1. LiTlO2 (#166): r2SCAN, of the electrons alone refr. index 2.243, birefringence δ 0.292
2. CsHgTaTe4 (#82): r2SCAN, of the electrons alone, at long wavelengths refr. index 2.520, birefringence δ 0.257
3. KNa2Li(SO4)2 (#147): r2SCAN, of the electrons alone, at long wavelengths refr. index 1.529, birefringence δ 0.006
4. Lu2(O2)F4 (#2): r2SCAN, of the electrons alone, at long wavelengths refr. index 1.619, birefringence δ 0.092
5. CsCuZrS3 (#63): r2SCAN, of the electrons alone, at long wavelengths refr. index 2.623, birefringence δ 0.793
6. scheelite LuVO4: PBEsol, of the electrons alone, at long wavelengths refr. index 2.311, birefringence δ 0.125
7. La3InS6 (#34): r2SCAN, of the electrons alone, at long wavelengths refr. index 2.642, birefringence δ 0.068
8. SrSnO3 (#167): r2SCAN, of the electrons alone, at long wavelengths refr. index 1.991, birefringence δ 0.024
9. Cs2LiF3 (#63): r2SCAN, of the electrons alone, at long wavelengths refr. index 1.506, birefringence δ 0.012
10. KZnAs (#194): r2SCAN, of the electrons alone refr. index 2.891, birefringence δ 1.157
11. ScClF2 (#123): r2SCAN, of the electrons alone, at long wavelengths refr. index 1.613, birefringence δ 0.237
12. CsHgScTe3 (Cmcm): r2SCAN, of the electrons alone, at long wavelengths refr. index 2.777, birefringence δ 0.852